First-principles data

- CH2CHCHCHO adsorbed on the Rh (211) facet: rev-vdW-DF2 smallest bond length between C of the adsorbate and Rh of the surface 2.12 angstrom, smallest bond length between O of the adsorbate and Rh of the surface 2.02 angstrom, longest intra-adsorbate C-C bond length 1.45 angstrom, C–O bond length in the adsorbate 1.32 angstrom